DFT-PBEsol gives Ca2 Cl5 Hf2 Sn1 [Immm] a theoretical density of 5.250 g/cm³, an average nearest-neighbour interatomic distance of 2.676 Å, an a of 4.036 Å, a cell parameter along the b axis of 7.183 Å, a lattice parameter c of 16.00 Å and a mean bond length between the Sn site and its 6 nearest neighbours of 2.878 Å.